Relaxed structures from a DFT study of Sb on P's site at the In core of the 90° Shockley partial in InP (F-43m)

They can include metastable forms and reference structures, such as a clean host or a free molecule. Learned potentials proposed many of the starting structures, and made any amorphous part.

The defect in the dipole's cell (In288P287Sb, charge +2), relaxed in r2SCAN:
576
Lattice="20.4103 -20.5032 0.021 22.9027 20.5032 -0.0398 0 0 16.707" pbc="T T T"
P 11.428 -10.696 0.031
In 28.277 -9.819 0.001
P 21.137 -7.261 0.006
P 28.303 -7.267 0.007
In 8.945 -6.4 0.004
In 16.338 -6.403 0.007
In 23.546 -6.396 0.004
In 30.7 -6.428 0.025
P 30.779 -3.865 0.01
P 37.686 -3.93 -0.003
P 8.846 -3.835 0.031
P 16.507 -3.847 0.023
P 23.696 -3.837 0.001
In 3.906 -3.008 0.002
In 18.948 -2.987 0.015
In 26.102 -2.959 -0.006
P 3.469 -0.464 0.002
P 19.341 -0.448 0.029
In 21.755 0.441 -0.004
P 36.877 2.931 -0.01
P 22.069 2.987 0
In 17.386 3.902 -0.003
In 24.488 3.861 -0.008
P 31.884 6.349 0.038
P 17.438 6.442 0.009
P 24.596 6.415 -0.004
In 34.311 7.227 -0.005
In 19.833 7.28 -0.002
In 27.018 7.256 -0.001
P 12.649 9.804 -0.012
P 19.835 9.828 0.005
P 27.049 9.818 -0.009
In 15.044 10.636 0.034
In 22.23 10.684 -0.01
In 29.47 10.664 0.002
P 22.17 13.241 -0.018
P 29.434 13.231 -0.021
In 17.39 14.027 -0.004
In 24.572 14.086 -0.028
In 31.866 3.771 0.112
P 15.003 13.18 0.09
In 14.573 0.591 0.204
In 33.181 -3.087 0.288
P 33.931 -0.617 0.899
In 12.038 0.649 1.387
P 36.003 -0.632 1.738
In 12.666 -6.288 2.042
P 12.731 -3.689 1.953
P 30.049 -0.5 2.007
In 4.659 0.433 2.05
In 25.386 0.445 1.996
In 40.838 0.447 2.036
P 11.45 3.074 1.971
In 6.749 3.916 1.997
In 13.815 3.977 2.039
In 9.073 7.28 2.04
In 23.201 17.507 2.048
P 22.837 20.057 2.042
P 17.622 -17.508 2.084
In 20.027 -16.644 2.088
P 19.91 -14.093 2.089
P 27.086 -14.054 2.073
In 15.028 -13.27 2.096
In 22.31 -13.232 2.087
P 15.038 -10.69 2.095
P 22.284 -10.68 2.088
P 29.451 -10.686 2.087
In 31.858 -9.892 2.09
In 10.217 -9.784 2.111
In 17.464 -9.828 2.097
In 24.681 -9.816 2.087
P 31.841 -7.358 2.095
P 17.521 -7.262 2.106
P 24.721 -7.265 2.088
P 10.234 -7.193 2.09
In 19.947 -6.407 2.098
In 27.12 -6.42 2.088
P 27.228 -3.864 2.078
P 5.19 -3.844 2.092
P 20.11 -3.848 2.11
In 36.507 -3.145 2.1
In 7.625 -3.016 2.136
In 22.533 -2.969 2.089
In 29.623 -3.039 2.095
In 15.274 -2.948 2.072
P 7.122 -0.465 2.066
P 22.944 -0.429 2.068
In 18.237 0.43 2.14
P 4.395 2.985 2.058
P 18.493 2.981 2.093
P 25.708 2.991 2.067
In 35.543 3.71 2.078
In 28.164 3.82 2.074
In 20.895 3.851 2.09
P 35.511 6.305 2.07
P 20.998 6.406 2.089
P 28.242 6.388 2.081
P 13.845 6.499 2.082
In 30.676 7.229 2.13
In 16.255 7.277 2.097
In 23.401 7.273 2.086
P 16.245 9.816 2.118
P 23.429 9.831 2.081
P 30.705 9.812 2.092
In 18.637 10.665 2.095
In 25.84 10.682 2.078
P 18.581 13.215 2.094
P 25.796 13.244 2.066
In 20.966 14.082 2.074
In 28.21 14.095 2.068
P 20.821 16.638 2.057
In 34.222 -6.537 2.224
P 15.838 -0.446 2.169
P 33.034 2.878 2.25
P 34.159 -4.001 2.41
In 32.351 0.412 2.651
P 12.047 -0.34 3.916
In 28.829 0.427 4.039
In 37.077 0.422 3.987
In 11.6 -2.883 4.111
P 26.445 -0.44 4.133
P 39.557 -0.441 4.05
In 1.13 0.436 4.146
P 14.899 2.991 4.131
P 36.85 2.963 4.146
P 7.93 3.153 4.141
In 39.285 3.838 4.125
In 10.362 3.916 4.084
P 10.263 6.452 4.135
P 24.427 16.644 4.134
In 19.622 17.523 4.13
P 21.232 -17.518 4.172
In 23.621 -16.648 4.17
P 16.276 -14.107 4.176
P 23.503 -14.1 4.175
In 18.693 -13.247 4.175
In 25.888 -13.231 4.167
P 11.423 -10.69 4.19
P 18.679 -10.689 4.177
P 25.853 -10.689 4.175
In 28.25 -9.865 4.173
In 13.833 -9.774 4.17
In 21.089 -9.829 4.177
P 21.143 -7.273 4.178
P 28.248 -7.328 4.178
P 13.862 -7.183 4.152
In 30.659 -6.589 4.19
In 16.316 -6.373 4.188
In 23.547 -6.404 4.175
In 9.024 -6.297 4.182
P 30.639 -4.069 4.168
P 37.692 -3.907 4.203
P 16.433 -3.808 4.198
P 23.696 -3.85 4.171
P 9.056 -3.681 4.172
In 3.925 -3.007 4.172
In 18.905 -2.971 4.185
In 26.098 -2.986 4.165
P 3.551 -0.453 4.16
P 19.345 -0.437 4.246
In 14.595 0.433 4.197
In 21.783 0.436 4.182
In 7.815 0.676 4.151
P 29.357 2.945 4.183
P 22.082 2.985 4.17
In 17.312 3.835 4.172
In 24.503 3.854 4.157
P 31.879 6.345 4.241
P 17.403 6.392 4.186
P 24.612 6.415 4.166
In 19.804 7.249 4.177
In 34.31 7.224 4.16
In 12.656 7.3 4.17
In 27.032 7.272 4.166
P 12.636 9.832 4.178
P 19.825 9.804 4.179
P 27.074 9.842 4.162
In 15.049 10.618 4.214
In 22.222 10.673 4.171
In 29.496 10.712 4.172
P 22.17 13.231 4.162
P 29.497 13.298 4.151
In 17.389 14.042 4.188
In 24.569 14.085 4.153
In 31.85 3.766 4.332
P 15.021 13.154 4.266
In 32.924 -3.125 4.49
P 32.25 -0.637 5.128
P 30.172 -0.633 5.95
P 36.118 -0.505 6.133
In 40.809 0.435 6.136
In 11.386 0.639 6.12
In 29.583 -3.126 6.241
In 7.637 -3.001 6.214
In 25.357 0.46 6.247
P 4.403 2.99 6.238
P 11.459 3.131 6.241
In 28.129 3.851 6.244
P 35.56 6.392 6.246
In 9.075 7.289 6.228
P 25.803 13.244 6.239
In 20.969 14.092 6.246
In 28.217 14.097 6.235
P 20.821 16.65 6.218
In 23.203 17.518 6.213
P 22.843 20.069 6.177
P 17.601 -17.516 6.254
In 20.015 -16.656 6.257
P 19.9 -14.102 6.266
P 27.088 -14.042 6.265
In 15.07 -13.226 6.264
In 22.303 -13.242 6.264
P 15.055 -10.659 6.252
P 22.276 -10.688 6.268
P 29.453 -10.675 6.262
In 31.855 -9.866 6.293
In 10.219 -9.791 6.277
In 17.48 -9.819 6.262
In 24.672 -9.824 6.263
P 17.534 -7.259 6.257
P 24.707 -7.274 6.267
P 31.842 -7.331 6.302
P 10.233 -7.198 6.274
In 19.958 -6.406 6.264
In 27.108 -6.448 6.269
In 12.671 -6.317 6.262
P 20.119 -3.852 6.253
P 27.191 -3.897 6.266
P 5.204 -3.838 6.252
P 12.738 -3.718 6.266
In 36.5 -3.051 6.276
In 22.54 -2.977 6.258
In 15.253 -2.917 6.303
P 7.141 -0.442 6.272
P 22.949 -0.438 6.263
In 4.677 0.439 6.253
In 18.093 0.439 6.304
P 18.478 2.98 6.262
P 25.689 3.002 6.255
In 20.891 3.842 6.253
In 35.638 3.834 6.274
In 6.752 3.931 6.275
In 13.892 3.924 6.254
P 20.999 6.402 6.262
P 28.231 6.41 6.262
P 13.842 6.457 6.252
In 16.249 7.268 6.278
In 23.405 7.267 6.253
In 30.663 7.255 6.305
P 16.243 9.809 6.302
P 23.434 9.828 6.256
P 30.7 9.83 6.267
In 18.639 10.654 6.267
In 25.845 10.679 6.25
P 18.591 13.202 6.266
In 34.235 -6.526 6.37
P 15.603 -0.366 6.396
P 33.218 2.935 6.429
P 34.185 -3.985 6.487
In 33.84 0.461 6.821
P 10.543 -0.49 8.194
In 29.126 0.432 8.192
In 37.357 0.401 8.163
P 21.225 -17.519 8.341
In 23.611 -16.643 8.346
P 23.511 -14.09 8.347
In 25.89 -13.191 8.35
In 13.845 -9.81 8.347
In 28.277 -9.814 8.349
P 13.898 -7.235 8.325
In 16.34 -6.402 8.348
P 8.855 -3.834 8.321
P 16.513 -3.845 8.328
In 3.929 -2.992 8.338
In 11.296 -2.985 8.29
In 18.954 -2.984 8.345
In 26.102 -2.959 8.346
P 39.744 -0.455 8.268
P 19.351 -0.446 8.335
P 26.638 -0.433 8.262
In 1.125 0.433 8.315
In 21.762 0.444 8.326
P 36.879 2.932 8.342
P 22.072 2.99 8.344
P 29.39 2.972 8.31
P 7.948 3.056 8.332
In 24.491 3.864 8.341
In 39.289 3.853 8.317
P 24.598 6.419 8.348
P 10.263 6.491 8.322
In 34.31 7.227 8.338
In 12.672 7.283 8.348
P 12.652 9.814 8.347
P 27.051 9.823 8.346
In 22.238 10.693 8.344
P 29.436 13.237 8.332
P 22.181 13.251 8.335
In 24.584 14.099 8.329
P 24.432 16.658 8.298
In 19.632 17.493 8.317
P 16.279 -14.092 8.357
In 18.696 -13.236 8.356
P 11.427 -10.696 8.36
P 18.674 -10.676 8.357
P 25.874 -10.648 8.35
In 21.087 -9.82 8.356
P 21.138 -7.261 8.359
P 28.302 -7.263 8.358
In 8.948 -6.403 8.365
In 23.546 -6.396 8.356
In 30.701 -6.427 8.38
P 30.779 -3.863 8.365
P 37.688 -3.928 8.351
P 23.696 -3.837 8.353
P 3.573 -0.437 8.359
In 8.192 0.521 8.397
P 15.021 3.116 8.359
In 17.401 3.914 8.363
In 10.306 3.968 8.358
P 31.883 6.35 8.388
P 17.446 6.453 8.365
In 19.841 7.288 8.353
In 27.019 7.26 8.352
P 19.842 9.837 8.358
In 15.049 10.641 8.392
In 29.471 10.668 8.359
P 15.006 13.185 8.445
In 17.392 14.03 8.35
In 31.865 3.772 8.464
In 33.181 -3.087 8.643
In 14.564 0.606 8.562
P 33.929 -0.617 9.254
In 12.097 0.617 9.892
P 36.003 -0.63 10.09
P 12.832 -3.743 10.269
In 7.545 -2.88 10.345
In 25.383 0.444 10.345
P 17.626 -17.506 10.433
In 20.032 -16.644 10.434
P 19.912 -14.092 10.439
P 27.081 -14.043 10.424
In 15.028 -13.27 10.447
In 22.313 -13.232 10.437
P 15.036 -10.689 10.445
P 22.284 -10.679 10.44
P 29.447 -10.66 10.439
In 17.462 -9.824 10.447
In 24.682 -9.815 10.442
P 24.719 -7.263 10.442
P 10.25 -7.232 10.429
In 19.946 -6.402 10.447
In 27.118 -6.418 10.44
In 12.686 -6.329 10.394
P 27.225 -3.862 10.432
P 5.169 -3.829 10.431
In 22.528 -2.967 10.437
In 29.62 -3.038 10.449
In 15.344 -2.932 10.398
P 30.045 -0.499 10.361
P 22.938 -0.426 10.411
In 40.854 0.449 10.373
P 4.379 3.002 10.414
P 18.522 2.989 10.447
P 25.707 2.989 10.417
P 11.445 3.052 10.403
In 35.543 3.712 10.429
In 28.162 3.817 10.425
In 6.736 3.922 10.411
In 20.915 3.86 10.441
In 13.81 3.966 10.421
P 35.509 6.307 10.418
P 21.009 6.414 10.443
P 28.24 6.383 10.433
P 13.85 6.492 10.448
In 9.058 7.311 10.405
In 23.409 7.28 10.439
P 23.434 9.838 10.435
P 30.705 9.804 10.445
In 18.641 10.668 10.449
In 25.844 10.69 10.433
P 18.585 13.219 10.447
P 25.807 13.254 10.421
In 20.971 14.087 10.427
In 28.224 14.108 10.425
P 20.832 16.643 10.406
In 23.215 17.512 10.394
P 22.858 20.062 10.362
In 31.86 -9.885 10.451
In 10.224 -9.812 10.45
P 31.843 -7.352 10.451
P 17.518 -7.256 10.453
P 20.103 -3.842 10.453
In 36.509 -3.142 10.454
P 15.921 -0.432 10.472
P 7.193 -0.343 10.54
In 18.297 0.435 10.462
In 4.748 0.465 10.456
In 30.675 7.223 10.482
In 16.259 7.278 10.455
P 16.248 9.819 10.474
In 34.224 -6.534 10.58
P 33.033 2.879 10.602
P 34.162 -3.998 10.765
In 32.348 0.413 11.004
P 12.403 -0.374 12.251
In 37.082 0.425 12.336
P 39.565 -0.438 12.389
In 28.823 0.425 12.394
P 21.217 -17.516 12.525
In 23.603 -16.639 12.527
P 16.275 -14.103 12.529
P 23.5 -14.091 12.528
In 18.694 -13.244 12.527
In 25.891 -13.232 12.528
P 11.423 -10.7 12.544
P 18.676 -10.684 12.53
P 25.851 -10.687 12.53
In 28.244 -9.854 12.529
In 13.834 -9.783 12.528
In 21.088 -9.826 12.529
P 21.138 -7.268 12.532
P 28.246 -7.319 12.532
P 13.87 -7.195 12.514
In 30.658 -6.586 12.544
In 9.034 -6.409 12.543
In 16.319 -6.368 12.539
In 23.544 -6.401 12.529
P 30.638 -4.066 12.522
P 23.686 -3.846 12.526
In 3.918 -2.983 12.526
In 18.914 -2.966 12.539
In 26.091 -2.986 12.519
In 11.869 -2.847 12.451
P 3.523 -0.44 12.494
P 26.436 -0.44 12.488
In 1.116 0.438 12.484
In 21.795 0.437 12.535
P 29.354 2.942 12.537
P 14.952 3 12.487
P 22.09 2.986 12.525
P 36.851 2.966 12.497
P 7.879 3.089 12.491
In 39.287 3.84 12.475
In 17.341 3.853 12.526
In 24.508 3.851 12.511
In 10.259 3.957 12.487
P 17.419 6.405 12.541
P 24.611 6.411 12.52
P 10.257 6.491 12.482
In 34.311 7.218 12.513
In 12.656 7.301 12.533
In 19.815 7.259 12.53
In 27.029 7.262 12.519
P 12.641 9.835 12.534
P 19.83 9.811 12.532
P 27.064 9.828 12.516
In 22.225 10.678 12.524
In 29.484 10.689 12.525
P 22.172 13.235 12.515
P 29.485 13.265 12.507
In 17.392 14.045 12.541
In 24.572 14.089 12.507
P 24.426 16.647 12.487
In 19.63 17.525 12.48
P 37.698 -3.904 12.555
P 16.446 -3.801 12.552
Sb 9.11 -3.591 12.551
P 19.362 -0.433 12.595
In 14.787 0.44 12.57
P 31.878 6.341 12.594
In 15.052 10.621 12.569
P 15.024 13.157 12.62
In 8.349 0.559 12.693
In 31.849 3.763 12.685
In 32.923 -3.122 12.844
P 32.248 -0.635 13.482
In 10.834 0.585 13.988
P 30.17 -0.632 14.304
P 36.123 -0.503 14.484
In 40.799 0.434 14.485
P 11.434 3.031 14.532
P 22.827 20.067 14.519
P 17.595 -17.517 14.609
In 20.007 -16.655 14.612
P 19.898 -14.1 14.619
P 27.081 -14.059 14.623
In 15.07 -13.225 14.621
In 22.302 -13.24 14.619
P 15.052 -10.656 14.615
P 22.275 -10.686 14.622
P 29.448 -10.665 14.617
In 31.853 -9.866 14.645
In 10.227 -9.817 14.646
In 17.478 -9.815 14.618
In 24.673 -9.824 14.618
P 17.53 -7.253 14.616
P 24.705 -7.274 14.622
P 10.25 -7.237 14.65
In 19.955 -6.402 14.621
In 27.107 -6.447 14.626
In 12.679 -6.317 14.622
P 5.139 -3.864 14.623
P 27.189 -3.896 14.62
P 20.109 -3.846 14.62
In 29.581 -3.125 14.595
In 22.533 -2.975 14.618
In 36.502 -3.049 14.627
P 6.94 -0.395 14.631
P 22.939 -0.436 14.63
In 4.578 0.459 14.62
In 25.35 0.458 14.607
P 4.366 3.007 14.6
P 18.496 2.981 14.618
P 25.687 2.999 14.613
In 20.902 3.844 14.61
In 28.127 3.847 14.6
In 35.639 3.836 14.628
In 6.74 3.9 14.588
In 13.825 3.866 14.58
P 13.837 6.417 14.599
P 21.001 6.402 14.616
P 28.23 6.405 14.616
P 35.559 6.394 14.605
In 9.059 7.3 14.574
In 16.234 7.252 14.628
In 23.405 7.263 14.607
P 23.429 9.822 14.61
P 30.701 9.82 14.621
In 18.634 10.648 14.621
In 25.839 10.671 14.604
P 18.587 13.198 14.619
P 25.795 13.232 14.592
In 20.965 14.089 14.599
In 28.211 14.081 14.589
P 20.819 16.648 14.573
In 23.202 17.516 14.569
P 31.843 -7.33 14.655
In 34.235 -6.525 14.723
P 12.802 -3.725 14.668
In 7.495 -2.883 14.744
In 15.296 -2.922 14.684
In 18.145 0.438 14.678
In 30.662 7.248 14.66
P 16.239 9.797 14.654
P 34.187 -3.984 14.839
P 15.687 -0.381 14.79
P 33.219 2.936 14.783
In 33.843 0.461 15.173
P 10.54 -0.441 16.364
In 29.126 0.433 16.547
In 37.358 0.4 16.519
In 11.262 -2.908 16.611
P 39.746 -0.455 16.626
P 26.638 -0.433 16.619
In 10.293 3.942 16.6
P 21.21 -17.517 16.703
In 23.598 -16.639 16.704
P 16.278 -14.093 16.713
P 23.506 -14.088 16.709
In 18.695 -13.236 16.711
In 25.891 -13.199 16.697
P 18.674 -10.676 16.711
P 25.874 -10.654 16.707
In 13.843 -9.802 16.713
In 21.086 -9.82 16.71
P 13.893 -7.225 16.698
In 1.054 0.431 16.684
In 8.172 0.461 16.652
P 7.941 3.015 16.659
P 29.39 2.972 16.666
P 15.004 3.102 16.691
In 39.287 3.852 16.674
P 10.257 6.472 16.653
In 12.663 7.27 16.678
P 24.41 16.643 16.667
In 19.63 17.492 16.671
